Computed values

HSE06 run on Rb2SnSb2 (space group C2/c) finished: lattice parameter a = 10.86 Å, cell length b = 14.95 Å, unit-cell parameter c = 7.523 Å